Simulation summary

With DFT-r2SCAN, we obtain for trigonal SrMgRh₂Ga₂ (No. 164) a volume of 19.7 Å³ per atom.
Calculations on trigonal NaLiNb₂Te₄ (No. 164) with DFT-r2SCAN yield a volume of 24.2 Å³ per atom.